## B2 YMg (Pm-3m)
r²SCAN results
DOS at E<sub>F</sub>: 1.20 per eV per atom

## Ca3Cu4Ga2 (C2/m)
r²SCAN results
DOS at E<sub>F</sub>: 0.42 per eV per atom